2H-WS<sub>2</sub> (P63/mmc) substitutionally doped with germanium to 7.7×10²⁰ cm⁻³ (2.08% of the sulfur sites), bulk layered crystal, periodic array of neutral dopants, at the undoped r2SCAN+rVV10 lattice, site symmetry 3m by r2SCAN+rVV10 (remark: not checked against measurements; another form is close in energy, and other methods may prefer it) -> average distance from Ge to its nearest neighbors 2.749 Å, Ge displacement from the substitutional site 0.46 Å, magnetic moment per impurity atom 1.93 μB, avg. NN bond length of the replaced host atom (undoped) 2.409 Å, average relative lattice constant change expected on relaxing the supercell 0.112 %, stress-free strain along c 0.525 %
BP:Ge (F-43m, N_Ge = 6.7×10²⁰ cm⁻³, 1.56% of P sites), periodic array of neutral dopants, at the undoped r2SCAN lattice, site symmetry -43m by r2SCAN meta-GGA (remark: not checked against measurements) -> average distance from Ge to its nearest neighbors 2.049 Å, Ge displacement from the substitutional site 0.00 Å, avg. NN bond length of the replaced host atom (undoped) 1.964 Å